{"compound": "HfSeH2", "space_group": "R-3m", "system": "-2% biaxial strain in the (0001) plane", "method": "MACE-MPA-0+D3(BJ) (machine-learned potential)", "frequency of the lowest Γ-point optical mode (negative values denote imaginary frequencies) [cm^-1]": 50.84}
{"compound": "YCuOSe", "space_group": "P4/nmm", "system": "at 5 GPa", "method": "Hartree-Fock", "frequency of the lowest Γ-point optical mode (negative values denote imaginary frequencies) [cm^-1]": 54.00}